Computed values

hexagonal vanadium(II) selenide (VSe) in P63/mmc, hexagonal, -1% biaxial strain parallel to (0001) by DFT-HSE06 (remark: not the ground state) -> net magnetic moment 1.5 μB/atom
tetragonal Al2PtRh2IrMn2 in P-4m2, tetragonal, P-4m2 configuration, 67% heteroatomic pairs by DFT-HSE06 -> net magnetic moment 1.2 μB/atom